Calculated properties

NiAgCu3Al2 (space group Cm) by r2SCAN+rVV10 (remark: doubtful: the cell and its end members may not have kept one structure) → excess enthalpy over a mechanical mixture of C2/m Ag₂Cu₃Al₂ and C2/m Ni₂Cu₃Al₂ 19.74 meV atom⁻¹